Compound & Symmetry & System & Theory & Average DOS within approximately ±0.4 eV of the Fermi level [states/eV per atom] & net μ$_{spin}$ per cell [μB] & Largest single-site spin moment (m$_{max}$) [μB] \\
\hline
Pd$_2$NiAu & #123 & Li-on-Au substitution (Li$_{\mathrm{Au}}$), on 1 of 8 sublattice sites & r²SCAN & 0.781 & 11.83 & 1.037 \\